Calculated properties

1. hydrogen atom bound to the bare ruthenium(0001) surface, 0.99 adsorbates per nm²: rev-vdW-DF2 min. d(H–Ru), adsorbate H to surface Ru 1.90 angstrom